Calculations on an O vacancy with added 2 F near the interface of SiO2 on Si0.75Ge0.25(001) strained to Si (1.8 Å into the amorphous SiO2 from interface 1) with r²SCAN (remark: one site in one model; its depth differs with its charge; not checked against measurements) yield a binding energy (positive if bound) relative to 2 separate atoms of interstitial F 5.3 Å into the amorphous SiO2 (Fermi level at the VBM of Si0.75Ge0.25) of 4.33 eV, a binding energy (positive if bound) relative to 2 separate atoms of interstitial F 5.3 Å into the amorphous SiO2 (Fermi level at mid-gap of Si0.75Ge0.25) of 3.76 eV and a binding energy (positive if bound) relative to 2 separate atoms of interstitial F 5.3 Å into the amorphous SiO2 (Fermi level at the CBM of Si0.75Ge0.25) of 3.19 eV.